Simulation summary

Task: estimate the scalar-relativistic MP2 result for an isolated pair of neutral V and Ga atoms (lowest electronic state found, head-on collision, by centre-of-mass energy) (remark: not checked against measurements; less sure, as one determinant describes the pair poorly; far from CCSD(T), as second order isn't enough).
Answer: classical turning point at 10 eV 1.509 Å

Task: estimate the scalar-relativistic CCSD(T) result for an isolated system of one neutral aluminum atom and one neutral copper atom (lowest electronic state found, head-on collision, by centre-of-mass energy) (remark: not checked against measurements).
Answer: classical turning point at 1000 eV 0.4518 Å and classical turning point at 3000 eV 0.2995 Å

Task: estimate the scalar-relativistic PBE0 result for an isolated pair of neutral Ge and Os atoms (lowest electronic state found, head-on collision, by centre-of-mass energy) (remark: not checked against measurements; lacks spin-orbit coupling, which matters here).
Answer: classical turning point at 1 eV 1.758 Å, classical turning point at 3 eV 1.700 Å, classical turning point at 10 eV 1.569 Å, classical turning point at 30 eV 1.381 Å and classical turning point at 100 eV 1.127 Å

Task: estimate the scalar-relativistic CCSD(T) result for an isolated system of one neutral gallium atom and one neutral xenon atom (lowest electronic state found, head-on collision, by centre-of-mass energy) (remark: not checked against measurements).
Answer: classical turning point at 1 eV 2.515 Å, classical turning point at 3 eV 2.178 Å, classical turning point at 10 eV 1.807 Å, classical turning point at 30 eV 1.484 Å, classical turning point at 100 eV 1.154 Å and classical turning point at 300 eV 0.901 Å

Task: estimate the scalar-relativistic MP2 result for an isolated system of one neutral boron atom and one neutral aluminum atom (lowest electronic state found, head-on collision, by centre-of-mass energy) (remark: not checked against measurements).
Answer: classical turning point at 1000 eV 0.259 Å and classical turning point at 3000 eV 0.1388 Å

Task: estimate the scalar-relativistic CCSD(T) result for an isolated system of one neutral oxygen atom and one neutral osmium atom (lowest electronic state found, head-on collision, by centre-of-mass energy) (remark: not checked against measurements; lacks spin-orbit coupling, which matters here).
Answer: classical turning point at 1 eV 1.301 Å, classical turning point at 3 eV 1.267 Å, classical turning point at 10 eV 1.184 Å, classical turning point at 30 eV 1.053 Å and classical turning point at 100 eV 0.863 Å

Q: What does scalar-relativistic Hartree-Fock give for an isolated pair of neutral F and As atoms (lowest electronic state found, head-on collision, by centre-of-mass energy) (remark: not checked against measurements)?
A: The classical turning point at 1 eV is 1.383 Å, the classical turning point at 3 eV is 1.322 Å, the classical turning point at 10 eV is 1.201 Å, the classical turning point at 30 eV is 1.044 Å, the classical turning point at 100 eV is 0.841 Å and the classical turning point at 300 eV is 0.628 Å.

Task: estimate the scalar-relativistic Hartree-Fock result for an isolated system of one neutral hafnium atom and one neutral tungsten atom (lowest electronic state found, head-on collision, by centre-of-mass energy) (remark: not checked against measurements).
Answer: classical turning point at 300 eV 0.973 Å, classical turning point at 1000 eV 0.751 Å and classical turning point at 3000 eV 0.573 Å

Q: What does scalar-relativistic CCSD(T) give for an isolated system of one neutral neon atom and one neutral vanadium atom (lowest electronic state found, head-on collision, by centre-of-mass energy) (remark: not checked against measurements)?
A: The classical turning point at 1000 eV is 0.4003 Å and the classical turning point at 3000 eV is 0.2474 Å.

Q: What does scalar-relativistic LDA give for an isolated system of one neutral selenium atom and one neutral niobium atom (lowest electronic state found, head-on collision, by centre-of-mass energy) (remark: not checked against measurements)?
A: The classical turning point at 1000 eV is 0.623 Å and the classical turning point at 3000 eV is 0.4473 Å.

Task: estimate the scalar-relativistic Hartree-Fock result for an isolated system of one neutral arsenic atom and one neutral antimony atom (lowest electronic state found, head-on collision, by centre-of-mass energy) (remark: not checked against measurements).
Answer: classical turning point at 1000 eV 0.662 Å and classical turning point at 3000 eV 0.4686 Å

Task: estimate the scalar-relativistic PBE0 result for an isolated system of one neutral neon atom and one neutral cadmium atom (lowest electronic state found, head-on collision, by centre-of-mass energy) (remark: not checked against measurements).
Answer: classical turning point at 1000 eV 0.4922 Å and classical turning point at 3000 eV 0.3231 Å

Q: What does scalar-relativistic ωB97M-V give for an isolated pair of neutral Ba and Ta atoms (lowest electronic state found, head-on collision, by centre-of-mass energy) (remark: not checked against measurements; lacks spin-orbit coupling, which matters here)?
A: The classical turning point at 1 eV is 2.240 Å, the classical turning point at 3 eV is 2.060 Å, the classical turning point at 10 eV is 1.821 Å, the classical turning point at 30 eV is 1.569 Å and the classical turning point at 100 eV is 1.275 Å.

Q: What does scalar-relativistic ωB97M-V give for an isolated system of one neutral potassium atom and one neutral vanadium atom (lowest electronic state found, head-on collision, by centre-of-mass energy) (remark: not checked against measurements)?
A: The classical turning point at 1 eV is 2.113 Å, the classical turning point at 3 eV is 1.828 Å, the classical turning point at 10 eV is 1.524 Å, the classical turning point at 30 eV is 1.246 Å, the classical turning point at 100 eV is 0.942 Å and the classical turning point at 300 eV is 0.709 Å.

Q: What does scalar-relativistic MP2 give for an isolated pair of neutral Nb and Hf atoms (lowest electronic state found, head-on collision, by centre-of-mass energy) (remark: not checked against measurements; lacks spin-orbit coupling, which matters here; far from CCSD(T), as second order isn't enough)?
A: The classical turning point at 10 eV is 1.532 Å and the classical turning point at 30 eV is 1.373 Å.

Task: estimate the scalar-relativistic Hartree-Fock result for an isolated system of one neutral krypton atom and one neutral ruthenium atom (lowest electronic state found, head-on collision, by centre-of-mass energy) (remark: not checked against measurements).
Answer: classical turning point at 1 eV 2.508 Å, classical turning point at 3 eV 2.139 Å, classical turning point at 10 eV 1.771 Å, classical turning point at 30 eV 1.461 Å, classical turning point at 100 eV 1.154 Å and classical turning point at 300 eV 0.905 Å

Q: What does scalar-relativistic LDA give for an isolated pair of neutral Ga and Zr atoms (lowest electronic state found, head-on collision, by centre-of-mass energy) (remark: not checked against measurements)?
A: The classical turning point at 1 eV is 1.872 Å, the classical turning point at 3 eV is 1.770 Å, the classical turning point at 10 eV is 1.580 Å, the classical turning point at 30 eV is 1.349 Å, the classical turning point at 100 eV is 1.072 Å and the classical turning point at 300 eV is 0.828 Å.

Q: What does scalar-relativistic ωB97M-V give for an isolated system of one neutral silicon atom and one neutral manganese atom (lowest electronic state found, head-on collision, by centre-of-mass energy) (remark: not checked against measurements)?
A: The classical turning point at 1000 eV is 0.4464 Å and the classical turning point at 3000 eV is 0.2945 Å.

Task: estimate the scalar-relativistic MP2 result for an isolated system of one neutral cobalt atom and one neutral gold atom (lowest electronic state found, head-on collision, by centre-of-mass energy) (remark: not checked against measurements).
Answer: classical turning point at 30 eV 1.366 Å and classical turning point at 100 eV 1.102 Å

Task: estimate the scalar-relativistic ωB97M-V result for an isolated system of one neutral iron atom and one neutral tellurium atom (lowest electronic state found, head-on collision, by centre-of-mass energy) (remark: not checked against measurements).
Answer: classical turning point at 1000 eV 0.619 Å and classical turning point at 3000 eV 0.4442 Å

Task: estimate the scalar-relativistic r2SCAN result for an isolated system of one neutral aluminum atom and one neutral zinc atom (lowest electronic state found, head-on collision, by centre-of-mass energy) (remark: not checked against measurements).
Answer: classical turning point at 1000 eV 0.4568 Å and classical turning point at 3000 eV 0.3033 Å

Q: What does scalar-relativistic Hartree-Fock give for an isolated system of one neutral hydrogen atom and one neutral molybdenum atom (lowest electronic state found, head-on collision, by centre-of-mass energy) (remark: not checked against measurements)?
A: The classical turning point at 1 eV is 1.297 Å, the classical turning point at 3 eV is 1.178 Å, the classical turning point at 10 eV is 0.971 Å, the classical turning point at 30 eV is 0.748 Å, the classical turning point at 100 eV is 0.522 Å and the classical turning point at 300 eV is 0.3393 Å.

Q: What does scalar-relativistic Hartree-Fock give for an isolated system of one neutral fluorine atom and one neutral calcium atom (lowest electronic state found, head-on collision, by centre-of-mass energy) (remark: not checked against measurements)?
A: The classical turning point at 1 eV is 1.456 Å, the classical turning point at 3 eV is 1.394 Å, the classical turning point at 10 eV is 1.246 Å, the classical turning point at 30 eV is 1.023 Å, the classical turning point at 100 eV is 0.770 Å and the classical turning point at 300 eV is 0.576 Å.

Q: What does scalar-relativistic ωB97M-V give for an isolated system of one neutral iron atom and one neutral platinum atom (lowest electronic state found, head-on collision, by centre-of-mass energy) (remark: not checked against measurements; lacks spin-orbit coupling, which matters here)?
A: The classical turning point at 1 eV is 1.761 Å, the classical turning point at 3 eV is 1.685 Å, the classical turning point at 10 eV is 1.529 Å, the classical turning point at 30 eV is 1.323 Å and the classical turning point at 100 eV is 1.076 Å.

Task: estimate the scalar-relativistic r2SCAN result for an isolated system of one neutral silver atom and one neutral antimony atom (lowest electronic state found, head-on collision, by centre-of-mass energy) (remark: not checked against measurements).
Answer: classical turning point at 1000 eV 0.720 Å and classical turning point at 3000 eV 0.521 Å

Q: What does scalar-relativistic ωB97M-V give for an isolated system of one neutral arsenic atom and one neutral niobium atom (lowest electronic state found, head-on collision, by centre-of-mass energy) (remark: not checked against measurements)?
A: The classical turning point at 1000 eV is 0.620 Å and the classical turning point at 3000 eV is 0.4432 Å.

Task: estimate the scalar-relativistic Hartree-Fock result for an isolated system of one neutral chlorine atom and one neutral gold atom (lowest electronic state found, head-on collision, by centre-of-mass energy) (remark: not checked against measurements).
Answer: classical turning point at 1000 eV 0.610 Å and classical turning point at 3000 eV 0.4283 Å

Q: What does scalar-relativistic CCSD(T) give for an isolated system of one neutral strontium atom and one neutral lanthanum atom (lowest electronic state found, head-on collision, by centre-of-mass energy) (remark: not checked against measurements; less sure, as one determinant describes the pair poorly)?
A: The classical turning point at 1 eV is 2.668 Å, the classical turning point at 3 eV is 2.301 Å and the classical turning point at 3000 eV is 0.500 Å.

Task: estimate the scalar-relativistic MP2 result for an isolated system of one neutral phosphorus atom and one neutral tellurium atom (lowest electronic state found, head-on collision, by centre-of-mass energy) (remark: not checked against measurements).
Answer: classical turning point at 1000 eV 0.571 Å

Q: What does scalar-relativistic LDA give for an isolated system of one neutral aluminum atom and one neutral tungsten atom (lowest electronic state found, head-on collision, by centre-of-mass energy) (remark: not checked against measurements)?
A: The classical turning point at 300 eV is 0.779 Å, the classical turning point at 1000 eV is 0.551 Å and the classical turning point at 3000 eV is 0.3833 Å.

Task: estimate the scalar-relativistic r2SCAN result for an isolated system of one neutral niobium atom and one neutral tungsten atom (lowest electronic state found, head-on collision, by centre-of-mass energy) (remark: not checked against measurements; lacks spin-orbit coupling, which matters here).
Answer: classical turning point at 1 eV 1.676 Å, classical turning point at 3 eV 1.624 Å, classical turning point at 10 eV 1.514 Å, classical turning point at 30 eV 1.361 Å and classical turning point at 100 eV 1.147 Å

Task: estimate the scalar-relativistic r2SCAN result for an isolated system of one neutral silver atom and one neutral gold atom (lowest electronic state found, head-on collision, by centre-of-mass energy) (remark: not checked against measurements).
Answer: classical turning point at 1000 eV 0.749 Å and classical turning point at 3000 eV 0.551 Å